Simulation summary

compound, symmetry, case, functional, mean transverse normal strain [%]
Hg5SSe4, R3m, -2% uniaxial strain parallel to [0001], DFT (PBEsol), 0.637
AlInP2, P3m1, +2% uniaxial strain parallel to [1-100], DFT (PBEsol), -0.534
ZnMgO2, P3m1, -1% uniaxial strain parallel to [0001], DFT (PBE), 0.310
NbMoN2, P-6m2, +0.8% uniaxial strain parallel to [0001], DFT (PBE), -0.188
Ge2Y2Te5, P-3m1, -1% uniaxial strain along [1-100], rev-vdW-DF2, 0.238
Mo2WTaC4, P-6m2, +3% uniaxial strain parallel to [1-100], DFT (PBEsol), -1.262
Sn6Cu5Au, P-3m1, -0.75% uniaxial strain parallel to [0001], DFT (r2SCAN), 0.184
AlGaSb2, P3m1, -0.75% uniaxial strain parallel to [11-20], DFT (PBEsol), 0.181